Calculated properties

compound & space group & system & theory & remark & result \\
\hline
Te-site-doped 2H-MoTe$_2$ (P63/mmc) with an atomic ratio Br/(Te + Br) of 1.56% (4.1×10²⁰ cm⁻³) & - & bulk layered crystal, periodic neutral dopants, undoped r2SCAN+rVV10 lattice, site symmetry 3m, no SOC & LAK on r²SCAN+rVV10 geometries & the same calculation in HSE06 missed its lab check; another form is close in energy, and other methods may prefer it & optical effective mass for the same electron doping modeled by a rigid Fermi-level shift in the undoped host 0.581 mₑ; unscreened plasma frequency ħω_p (rigid-band model of the undoped host, same electron density) 0.981 eV \\
CH$_3$ on the (111) surface of iridium precovered with 3.9 CO species per nm² & - & lateral cell area: 1.03 nm² & r²SCAN+rVV10//rev-vdW-DF2 & the same calculation in rev-vdW-DF2 missed its lab check on clean surfaces & E$_{ads}$ (negative if bound) -1.99 eV; weakening of adsorption relative to the clean surface (positive if weaker) 0.16 eV \\
wurtzite AlN with 12.5% Ga and 12.5% La on the cation sublattice & - & zero external stress, single Al$_{36}$Ga$_6$La$_6$N$_{48}$ SQS cell, lowest-lying free (unconstrained) switching path found, 48-f.u. cell & r2SCAN meta-GGA & not checked against measurements & energy barrier for polarization reversal 44.3 meV per formula unit \\
BN (boron nitride) & F-43m & C$_{\mathrm{B}}$-Vac$_{\mathrm{N}}$, charge +1, spin 1/2, about C3v symmetry, nucleus: B with 3 N at 1.52 to 1.54 Å, 2.75 Å from the atom with the most spin, mean of 3 alike & r²SCAN on HSE06 geometries & - & boron-11 quadrupole coupling constant (QCC) 1.78 MHz; ∫(ρ↑ − ρ↓) dV over the atom's Voronoi cell 0.073 electrons \\
gaseous LuH3 & - & name: lutetium trihydride & G0W0@ωB97X-D3(BJ)//ωB97X-D3(BJ) & not checked against measurements & negative of the energy of occupied level 1 relative to vacuum, counted from the highest, degenerate levels grouped 9.8 eV; negative of the energy of occupied level 2 relative to vacuum, counted from the highest, degenerate levels grouped 11.3 eV; negative of the energy of occupied level 3 relative to vacuum, counted from the highest, degenerate levels grouped 17.0 eV; negative of the energy of occupied level 4 relative to vacuum, counted from the highest, degenerate levels grouped 17.2 eV; negative of the energy of occupied level 5 relative to vacuum, counted from the highest, degenerate levels grouped 36.7 eV; negative of the energy of occupied level 6 relative to vacuum, counted from the highest, degenerate levels grouped 37.6 eV \\
MoOCl$_3$_ads → MoCl$_3$_ads + O_ads on silicon-terminated Mo$_5$Si$_3$(110) & - & - & r²SCAN+rVV10//rev-vdW-DF2 & the same calculation in rev-vdW-DF2 missed its lab check; a bond is so stretched that an adsorbate may be little more than its pieces; the barrier may be far too high, as the path may not begin at the reactant's lowest pose & activation barrier relative to the adsorbed reactant 0.67 eV \\
Ag at the Σ5 (001) twist grain boundary in bcc Mo & - & 1.01 solute atoms per nm² & r2SCAN meta-GGA & this method missed its lab check & strongest-binding-site segregation energy, relative to the most stable site in bulk Mo (negative if bound) -0.98 eV \\
quartz (silica) & P3$_2$21 & C$_{\mathrm{O}}$-Li$_{\mathrm{i}}$, charge 0, spin 1/2, about C1 symmetry, nucleus: Si with 3 O at 1.61 to 1.62 Å and 1 C at 1.83 Å, 1.83 Å from the atom with the most spin & HSE06 hybrid DFT & the isotropic part lacks core polarization & isotropic hyperfine constant a(²⁹Si) 45.1 MHz; A$_{dip}$(²⁹Si) (A∥ = A$_{iso}$ + 2A_dip) -1.25 MHz \\
wurtzite gallium nitride & P6$_3$mc & As$_{\mathrm{N}}$-Sc$_{\mathrm{Ga}}$, charge +2, spin 1, about Cs symmetry, nucleus: Sc with 4 N at 2.04 to 2.26 Å, 1 As at 2.52 Å and 3 Ga at 2.73 Å, part of the defect, 2.52 Å from the atom with the most spin & HSE06 hybrid DFT & transition-metal guests' couplings missed their lab check & ⁴⁵Sc hyperfine tensor eigenvalue closest to zero -10.9 MHz; principal ⁴⁵Sc hyperfine coupling constant (second largest in magnitude) -11.1 MHz; largest-magnitude principal value of the ⁴⁵Sc hyperfine tensor -13.3 MHz; core contribution to the ⁴⁵Sc Fermi contact term 0.42 MHz \\
amorphous indium-zinc oxide (2:1 In:Zn) & - & O atom (bonded to 3 In; 3.62 Å from the defect) at an O vacancy (charge +2; the missing O was bonded to 2 In and 1 Zn; nearest metals Zn at 1.5 Å, In at 2.1 Å, Zn at 2.7 Å, In at 2.9 Å and Zn at 3.1 Å) & r2SCAN meta-GGA & such values missed their lab check; a learned potential made the glass & oxygen-17 quadrupolar coupling C_Q 5.52 MHz; EFG asymmetry parameter η 0.75 \\
amorphous SiO2 with one OH group to six Si (modelled as Si36O75H6) & - & reaction Si-OH + HBr → Si-Br + H2O of one molecule with one Si-OH bond, mean over 3 typical bonds & PBE0-D3(BJ) on r²SCAN+rVV10 geometries & barely checked against measurements; the glass is a bond-switching model; probably about 0.2 eV too low, to judge by coupled cluster on molecules; a higher saddle may lie on the way; at some sites it includes a lasting rearrangement of the glass; at some sites a higher saddle may lie on the way & relative TS energy ΔE$_{TS}$ (w.r.t. the gas-phase reactant and guest-free glass) 0.99 eV \\
hydroxylated (0001) surface of wurtzite ZnO with 5.6 bridging OH groups per nm² & - & surface O atom (bonded to Zn, and to B of the adsorbate; accepting an H bond from O; 0.5 Å above the adsorbate-free surface's top heavy atom) beside intact adsorbed BCl3, areal coverage of 0.92 per square nanometer & r²SCAN+rVV10 & the slab has an unscreened polarization field; at best metastable, as a reacted form is lower; a bond of the surface opens & bond distance R(O–Zn) 1.97 Å; d(O–B_ads) 1.35 Å; H···A distance as acceptor A in O–H···A 1.43 Å \\
diamond-cubic germanium & - & C$_{\mathrm{Ge}}$-N$_{\mathrm{Ge}}$, at the measured lattice, charge 0, spin 1/2, about C3v symmetry, nucleus: Ge with 1 C at 1.99 Å and 3 Ge at 2.47 to 2.50 Å, 1.99 Å from the atom with the most spin, mean of 3 alike & r²SCAN on HSE06 geometries & - & ∫(ρ↑ − ρ↓) dV over the atom's Voronoi cell -0.015 electrons \\
interstitial hydrogen in amorphous indium magnesium oxide (In:Mg = 5:1) & - & S5 (145-atom structural model) & DD-PBE0 & a learned potential made the glass; the activation energy is too high, to judge by measurements on In-Ga-Zn oxides & E$_m$ (long-range, from the deepest site), q = +1 0.99 eV \\
amorphous Ga-Zn oxide (Ga:Zn = 2:1) & - & O atom (bonded to 3 Ga; 2.55 Å from the defect) at an O vacancy holding one H (charge -1; as H on metal; the missing O was bonded to 2 Ga and 1 Zn; nearest metals Zn at 1.8 Å, Ga at 1.8 Å, Ga at 2.4 Å, Ga at 3.0 Å and Ga at 3.2 Å) & r2SCAN meta-GGA & not checked against measurements; a learned potential made the glass; it may ionize in a larger cell; metals trap two of the electrons; without the cell's charged background, about 0.2 eV higher per unit of positive charge; with the core hole its sign may differ & O 1s XPS binding energy shift (initial-state approximation) referenced to the mean of all O sites in the defect-free film -0.50 eV; initial-state chemical shift of the O 1s XPS binding energy from the same atom's defect-free value -0.09 eV \\
short-circuited bottom SrRuO$_3$(001) (SrO-terminated) / tetragonal P4mm PbTiO$_3$(001) / top Ag(001) capacitor & - & TiO$_2$-ended film 17 cation planes thick, cubic perovskite SrRuO$_3$ and fcc Ag in-plane matched to the film, abrupt single-domain, down-polarized state reached by spontaneous switching from up & RPBE on r²SCAN+rVV10 geometries & the same calculation in HSE06 missed its lab check; the top electrode is strained by up to 5.0%; sensitive to the k-mesh; carriers spilled into the film in r2SCAN+rVV10, so barriers and fields reflect a pinned band edge, not the interface & conduction-band offset from the electrode Fermi level (P away from the interface) 0.78 eV; conduction-band offset from the electrode Fermi level (P toward the interface) -0.31 eV; hole barrier Φ$_h$ at the interface with negative bound polarization charge 0.94 eV; hole Schottky barrier height with polarization pointing toward the interface 2.03 eV \\
reaction Ni(dmap)* → Ni* + dmap* on Al/Ni-terminated NiAl(110) precovered with 5.3 Al(CH3) per nm² & - & 0.94 nm² cell, dmap: 1-dimethylamino-2-propoxide & harmonic transition-state theory on rev-vdW-DF2 & this method missed its lab check on clean surfaces' barriers; the saddle has no imaginary mode on a rigid slab; a lower path may have been missed; DFT didn't follow the whole path & log10(k$_f$/s⁻¹) at 200 °C 8.3; log10(k$_f$/s⁻¹) at 300 °C 9.1; log10(k$_f$/s⁻¹) at 400 °C 9.7 \\
bixbyite yttrium oxide & - & Ca$_{\mathrm{Y}}$-Si$_{\mathrm{Y}}$, charge -1, spin 1/2, on the Y site with 6 O at a mean 2.28 Å and the Y site with 6 O at a mean 2.28 Å, about C1 symmetry, nucleus: Y with 6 O at 2.22 to 2.68 Å, 3.89 Å from the atom with the most spin & HSE06 hybrid DFT & hardly checked against measurements for such a metal; this charge is never the stable one; the orbital term is left out, and may be large; the isotropic part lacks core polarization & ⁸⁹Y Fermi contact coupling a$_{iso}$ -62.7 MHz; axial component b of the ⁸⁹Y hyperfine tensor (where A∥ = a + 2b) -5.03 MHz \\
amorphous indium-gallium oxide (2:1 In:Ga) & - & O atom (neighbours In at 2.15 Å (which has 5 O), In at 2.21 Å (5 O), In at 2.22 Å (5 O), In at 2.38 Å (6 O); 2.33 Å from the defect) at an O vacancy (charge 0; the missing O was bonded to 2 In and 1 Ga; nearest metals Ga at 1.6 Å, In at 2.0 Å, In at 2.6 Å, In at 3.1 Å and In at 3.4 Å) & r2SCAN meta-GGA & such values missed their lab check; a learned potential made the glass & oxygen-17 quadrupolar coupling C_Q 2.29 MHz; EFG asymmetry parameter η 0.76 \\
diamond(001) (2×1), H-covered apart from the site & - & reaction H(g) + NH2* → NH* + H2(g) (abstraction by a radical) at a surface C atom, next to an H-covered C atom, in-plane cell area 1.01 nm² & transition-state theory on r²SCAN+rVV10 & this method missed its lab check on barriers & log₁₀ of the rate of crossing the barrier from the gas, per free site, in s⁻¹, at p = 1 Torr and T = 700 °C 5.2; log₁₀ of the rate of crossing the barrier from the gas, per free site, in s⁻¹, at p = 1 Torr and T = 900 °C 5.2; log₁₀ of the rate of crossing the barrier from the gas, per free site, in s⁻¹, at p = 1 Torr and T = 1100 °C 5.2 \\
bixbyite In2O3 & Ia-3 & Os on In's site, on the In site with 6 O neighbours at a mean 2.18 Å, net spin 3 μB at charge +2 and 2 μB at charge +1 & HSE06 hybrid DFT & the host also self-traps holes; such barriers missed their lab check, and real ones can be far lower & classical barrier to hole trapping by the defect in charge state +1, from configuration-coordinate curves 0.64 eV; hole capture barrier from Marcus theory (initial charge state +1) 0.65 eV \\
polar Pca2₁ HfO$_2$ containing Sc on 6.25% of cation sites together with compensating O-site vacancies on 1.56% of O sites & - & 0% biaxially strained (001) film, disorder represented by a single Hf$_{30}$Sc$_2$O$_{63}$ SQS, concerted polarization flip, polar and spacer layers exchanging roles & r2SCAN meta-GGA & not checked against measurements & energy offset of the reversed-polarization state from the starting state, without dopant migration 11.8 meV per formula unit; ferroelectric polarization P$_s$ along c, half of the total reversal 2P_s 48.4 μC cm⁻² \\
hexagonal La2O3 & P-3m1 & Y on La's site next to Zr on La's site, charge 0, spin 1/2, about Cs symmetry & r²SCAN on HSE06 geometries & this charge is never the stable one & total spin-up minus spin-down population of the La atoms 0.38 electrons; total spin-up minus spin-down population of the O atoms 0.45 electrons; total spin-up minus spin-down population of the Y atoms 0.00 electrons; total spin-up minus spin-down population of the Zr atoms 0.16 electrons \\
a-InGaZnO (In:Ga:Zn = 1:3:6) & - & O atom (bonded to 1 Ga and 2 Zn; 3.74 Å from the defect) at interstitial H (charge +1; as a hydroxyl; nearest metals Zn at 2.4 Å, Zn at 2.4 Å, Zn at 2.6 Å, Ga at 2.8 Å and Zn at 2.8 Å) & LAK on r²SCAN geometries & such values missed their lab check; a learned potential made the glass; includes a lasting rearrangement of the glass; the sign means little, as η is near 1 & oxygen-17 quadrupolar coupling C_Q -3.67 MHz \\